Calculated properties

| Formula | System | Functional | Remark | Result |
|---|---|---|---|---|
| a-GaZnO (Ga:Zn = 1:2) | Ga atom (bonded to 4 O; 2.99 Å from the defect) at interstitial H (charge +1; as a hydroxyl; nearest metals Zn at 2.5 Å, Zn at 2.5 Å, Zn at 2.5 Å, Zn at 2.8 Å and Zn at 2.8 Å) | DFT (r2SCAN) | not checked against measurements; a learned potential made the glass; without the cell's charged background, about 0.2 eV higher per unit of positive charge; with the core hole its sign may differ | Ga 1s binding energy shift in the initial-state approximation, relative to the Ga mean in the pristine film -0.05 eV; defect-induced initial-state shift in the Ga 1s binding energy of the same atom 0.19 eV |
| amorphous In-Ga-Zn oxide (In:Ga:Zn = 5:1:3) | O atom (of a hydroxyl; neighbours In at 2.18 Å (which has 5 O), In at 2.20 Å (6 O), Zn at 2.38 Å (5 O); H at 0.998 Å; 1.0 Å from the defect) at interstitial H (charge +1; as a hydroxyl; nearest metals Zn at 2.4 Å, Ga at 2.4 Å, In at 2.4 Å, In at 2.5 Å and Zn at 2.6 Å) | r²SCAN ΔSCF | a learned potential made the glass; without the cell's charged background, about 0.2 eV higher per unit of positive charge | O 1s binding energy relative to the average for oxygen in the defect-free film 0.99 eV |
| AlN(10-10), with one OH on each top Al and one H on each top N | band of the C-H stretch of CH3 bonded to N (the 3rd highest in wavenumber of 3 such; one mode per cell) at the reacting site after the step O-H* + Hf(NMe2)4 → O-Hf(NMe2)3* + HNMe2, 0.9 nm² cell | r²SCAN+rVV10 | noisy force constants; the product may have lower forms | axial component of the bond's Cartesian interatomic force constant 26.0 eV/Å² |
| a-SiO2 with 4.1 Si-CH3 groups/nm² | etch step (*O)2Si(CH3)2 + HF(g) + NH3(g) → (*O)SiF(CH3)2 + *OH + NH3(g) (HF breaking the Si-O back bond, with NH3 as the proton's relay), at the Si that starts bonded to O at 1.64, O at 1.65, C at 1.84 and C at 1.85 Å, whose 1.64 Å bond breaks, 1.45 nm² cell | HSE06-D3(BJ)//r²SCAN+rVV10 with a ωB97M-V cluster correction | not checked against measurements; one patch of a glass that a learned potential made; one site of one small amorphous model | energy of co-adsorption of both molecules prior to reaction (exothermic negative) -1.13 eV |